a single Zn adatom on Si(111), with one CH3 on each top Si atom by r2SCAN+rVV10 -> nearest-neighbour distance to H at the saddle point for the most facile hop 3.03 Å, perpendicular height at the transition state for the most favourable hop, referenced to the clean surface's highest atom 2.88 Å, Bader charge at the saddle point for the most favorable hop 0.02 e, unsigned Hirshfeld spin moment of the adatom in the transition state for the easiest hop 0.00 μ_B
isolated Au adatom on H-covered Ru(0001) (1 ML H, fcc sites) by r2SCAN+rVV10 -> nearest-neighbour distance to H at the saddle point for the most facile hop 1.79 Å, perpendicular height at the transition state for the most favourable hop, referenced to the clean surface's highest atom 1.29 Å, Bader charge at the saddle point for the most favorable hop -0.08 e, unsigned Hirshfeld spin moment of the adatom in the transition state for the easiest hop 0.00 μ_B
single gold atom on the TiN(111) surface capped by a full NH monolayer at the lattice sites of the next nitrogen layer by r2SCAN+rVV10 (remark: an idealized termination) -> nearest-neighbour distance to H at the saddle point for the most facile hop 2.07 Å, perpendicular height at the transition state for the most favourable hop, referenced to the clean surface's highest atom 1.71 Å, Bader charge at the saddle point for the most favorable hop -0.56 e, unsigned Hirshfeld spin moment of the adatom in the transition state for the easiest hop 0.00 μ_B